Within r2SCAN meta-GGA, cubic ReMnSr$_2$O$_6$ [Fm$\bar{3}$m, #225] (at 4 GPa) (remark: doubtful) is found to have a unit cell dimension a of 7.813 Å, a mass per unit volume of 7.135 g/cm3, a mean nearest-neighbor separation of 2.113 Å, a min. Sr–1NN distance of 2.762 Å, a longest Sr bond length in the first coordination shell of 2.762 Å and a relative volume change of -3.981 %.